{"compound": "2H-WSe2", "system": "+3% (0001) biaxial strain, out-of-plane dimension fixed", "method": "DFT-LDA", "total energy per atom referenced to zero strain [meV/atom]": 25.14, "mean in-plane normal stress in the tension-positive convention [GPa]": 6.718}
{"compound": "ordered In0.625Ga0.375S", "space_group": "C2, monoclinic", "method": "DFT (PBEsol)", "remark": "doubtful", "conduction-band effective mass [m₀]": 0.31}